First-principles data

When orthorhombic Ba3Cr2TaO9 in Ama2, orthorhombic is calculated with r2SCAN+U, the modulus of rigidity is 85.2 GPa, the tensile modulus is 215 GPa, the Poisson's coefficient ν is 0.26, the D_calc is 7.02 g/cc, the B is 148 GPa and the Ranganathan–Ostoja-Starzewski anisotropy index is 0.09.

We ran r²SCAN on Sc4NiPd2Zn in R-3m and found that its modulus of rigidity is 33.1 GPa, its tensile modulus is 90.3 GPa, its Poisson's coefficient ν is 0.36, its D_calc is 6.13 g/cc, its B is 109 GPa and its Ranganathan–Ostoja-Starzewski anisotropy index is 0.31.

When MnVP2O7 in C2 is calculated with r2SCAN+U, the modulus of rigidity is 58.2 GPa, the tensile modulus is 152 GPa, the Poisson's coefficient ν is 0.31, the D_calc is 3.72 g/cc, the B is 129 GPa and the Ranganathan–Ostoja-Starzewski anisotropy index is 1.2.

We ran r²SCAN on cubic NiZr6Cl15 in Im-3m, cubic and found that its modulus of rigidity is 20.8 GPa, its tensile modulus is 51.5 GPa, its Poisson's coefficient ν is 0.24, its D_calc is 3.49 g/cc, its B is 32.8 GPa and its Ranganathan–Ostoja-Starzewski anisotropy index is 0.53.

We ran r2SCAN+rVV10 on SrZrSe3 in Pnma and found that its modulus of rigidity is 29.5 GPa, its tensile modulus is 74.6 GPa, its Poisson's coefficient ν is 0.26, its D_calc is 5.36 g/cc, its B is 51.7 GPa and its Ranganathan–Ostoja-Starzewski anisotropy index is 0.69.

We ran r²SCAN on triclinic RbAlAs2O7 in P-1, triclinic and found that its modulus of rigidity is 44.9 GPa, its tensile modulus is 108 GPa, its Poisson's coefficient ν is 0.20, its D_calc is 4.06 g/cc, its B is 55.4 GPa and its Ranganathan–Ostoja-Starzewski anisotropy index is 0.71. When RbAlAs2O7 (P-1) is measured, the density is 3.9 g/cm³ (triclinic, directly measured, uncertainty 0.3).

We ran r2SCAN+U on orthorhombic Bi3CoO7 in Ama2, orthorhombic and found that its modulus of rigidity is 57.0 GPa, its tensile modulus is 148 GPa, its Poisson's coefficient ν is 0.30, its D_calc is 9.14 g/cc, its B is 123 GPa and its Ranganathan–Ostoja-Starzewski anisotropy index is 0.30.

We ran r²SCAN on Pd7CuP2 in I4/mmm and found that its modulus of rigidity is 51.1 GPa, its tensile modulus is 140 GPa, its Poisson's coefficient ν is 0.37, its D_calc is 9.78 g/cc, its B is 173 GPa and its Ranganathan–Ostoja-Starzewski anisotropy index is 0.16.

When ScFe10Si2 in Immm is calculated with r²SCAN, the modulus of rigidity is 87.0 GPa, the tensile modulus is 218 GPa, the Poisson's coefficient ν is 0.26, the D_calc is 6.74 g/cc, the B is 149 GPa and the Ranganathan–Ostoja-Starzewski anisotropy index is 0.12.

We ran r²SCAN on orthorhombic NaSCN in Pnma, orthorhombic and found that its modulus of rigidity is 7.9 GPa, its tensile modulus is 20.6 GPa, its Poisson's coefficient ν is 0.30, its D_calc is 1.79 g/cc, its B is 17.2 GPa and its Ranganathan–Ostoja-Starzewski anisotropy index is 0.62. As measured, it has a density of 1.73 g/cm³.

We ran r²SCAN on tetragonal Nb2Fe5GeB2 in P4/mbm, tetragonal and found that its modulus of rigidity is 130 GPa, its tensile modulus is 320 GPa, its Poisson's coefficient ν is 0.23, its D_calc is 8.40 g/cc, its B is 194 GPa and its Ranganathan–Ostoja-Starzewski anisotropy index is 0.17.

When hexagonal LaZrNi8B2 in P6/mmm, hexagonal is calculated with r²SCAN, the modulus of rigidity is 81.7 GPa, the tensile modulus is 212 GPa, the Poisson's coefficient ν is 0.30, the D_calc is 8.20 g/cc, the B is 176 GPa and the Ranganathan–Ostoja-Starzewski anisotropy index is 0.02.

We ran r²SCAN on tetragonal Mg2NiPd in P4/mmm, tetragonal and found that its modulus of rigidity is 43.5 GPa, its tensile modulus is 114 GPa, its Poisson's coefficient ν is 0.31, its D_calc is 6.02 g/cc, its B is 102 GPa and its Ranganathan–Ostoja-Starzewski anisotropy index is 2.8.

We ran r²SCAN on tetragonal Mn2FeAl3 in P4/mmm, tetragonal and found that its modulus of rigidity is 79.7 GPa, its tensile modulus is 196 GPa, its Poisson's coefficient ν is 0.23, its D_calc is 5.15 g/cc, its B is 119 GPa and its Ranganathan–Ostoja-Starzewski anisotropy index is 1.8.

We ran r2SCAN+rVV10 on orthorhombic SnSO4 in Pnma, orthorhombic and found that its modulus of rigidity is 16.4 GPa, its tensile modulus is 41.6 GPa, its Poisson's coefficient ν is 0.27, its D_calc is 4.31 g/cc, its B is 26.5 GPa and its Ranganathan–Ostoja-Starzewski anisotropy index is 0.81. As measured, it has a density of 4.15 g/cm³ (orthorhombic, 298 K).

When Ir2TiGa in I4/mmm is calculated with r²SCAN, the modulus of rigidity is 116 GPa, the tensile modulus is 303 GPa, the Poisson's coefficient ν is 0.30, the D_calc is 14.6 g/cc, the B is 253 GPa and the Ranganathan–Ostoja-Starzewski anisotropy index is 0.36.